non-crystalline InGaZnO4, In atom (bonded to 4 O and 1 H; to 5 O without the defect; 1.90 Å from the defect) at interstitial H (charge -1; as H on metal; nearest metals In at 1.8 Å, In at 1.9 Å, Ga at 3.1 Å, Ga at 3.2 Å and Zn at 3.4 Å)
functional: LAK on r2SCAN geometries
remark: such values missed their lab check, which had only other elements; a learned potential made the glass; usually not the lowest form at this charge; includes a lasting rearrangement of the glass
quadrupole coupling C_Q of ¹¹⁵In: 197 MHz

low-cristobalite SiO2(101) (single-silanol coverage: 4.9 nm⁻²), band of the antisymmetric C-H stretch of CH3 bonded to O (2 modes per cell) at the reacting site after the step O-H* + Hf(MeCp)2Me(OMe) → O-Hf(MeCp)2(OMe)* + CH4, cell covering 1.6 square nanometres
functional: rev-vdW-DF2
remark: such values missed their lab check in r2SCAN+rVV10; the product may have lower forms
harmonic wavenumber (intensity-weighted mean): 2972 cm-1